DFT results

- Fe2Co2PtNi [P4mm], +3.6% biaxial strain in the (001) plane: GGA-PBEsol net magnetic moment μ 1.66 μ_B/atom
- Bi$_5$SbSeTe$_8$, ultrathin sheet: revPBE+D3(BJ) electron effective mass 0.10 m0
- ordered In$_{0.5}$Ga$_{0.5}$As [P3m1, No. 156], biaxially strained by +0.8% in the (0001) plane: GFN1-xTB (tight binding) E$_{strained}$ − E$_{unstrained}$ 1.033 meV per atom, mean in-plane stress (negative in compression) 0.811 GPa
- ordered MnSe$_{0.5}$Te$_{0.5}$ [R-3m, No. 166], sheared by +1.2% between the [11-20] and [1-100] axes: GGA-PBEsol highest spin magnetic moment among all atomic sites 3.992 μ_B, E$_{strained}$ − E$_{unstrained}$ 0.329 meV per atom, shear stress τ 0.437 GPa
- Al2AsP [R3m], +1% biaxial strain in the (11-20) plane: SevenNet-0+D3(BJ) (machine-learned potential) volume 21.7 Å³/atom
- ordered ZnSe$_{0.8}$Te$_{0.2}$ [I-4m2, No. 119]: GGA-PBEsol density ρ 5.450 g cm⁻³, mean nearest-neighbour distance 2.467 Å, lattice parameter a 4.056 Å, lattice constant c 28.54 Å, avg. NN distance at the Zn site (4 neighbors) 2.481 Å
- InGa$_2$AlO$_6$ [Cm, No. 8], under uniaxial strain of -3% in the [100] direction: GGA-PBE volume 11.3 Å³/atom
- TiVO$_4$ [I-4m2, No. 119], relaxed from F$_{222}$: GGA-PBEsol formation energy per atom -2.76 eV/atom
- In$_5$GaAs$_6$ [P3m1, No. 156]: LDA formation energy per atom -0.21 eV/atom
- Rb$_2$MoO$_4$ [C2/m, No. 12], uniaxial ε_[100] = +2.25%, ε$_⊥$ = 0: GGA-PBEsol mean nearest-neighbour distance 2.076 Å, shortest Rb nearest-neighbour distance 2.821 Å, d$_{max}$ from Rb to its first coordination shell 3.284 Å
- rock-salt TiN [Fm-3m]: r²SCAN bulk modulus B$_0$ 300 GPa; vs measured: bulk modulus = 270 GPa (polycrystal, 298 K)
- RhCoAl$_2$ [P4/mmm, No. 123], under uniaxial strain of +1.5% in the [100] direction: GGA-PBE (remark: without LO-TO splitting) highest Γ-point phonon frequency 367 1/cm
- LaTi$_2$BiO$_6$ [R32, No. 155]: r²SCAN formation energy per atom -2.89 eV/atom
- Ga$_2$NAs [P3m1, No. 156]: LAK DOS within ~0.2 eV of E$_F$ 0.108 states/eV per atom
- Ca$_2$CoAg [P4/mmm, No. 123], biaxially strained by -2% in the (001) plane: MACE-MPA-0 (machine-learned potential) volume 22.5 Å³/atom
- KO4I [I41/a], on the lattice of KO4Br: r²SCAN orientationally averaged effective hole mass (harmonic average) 7.468 m0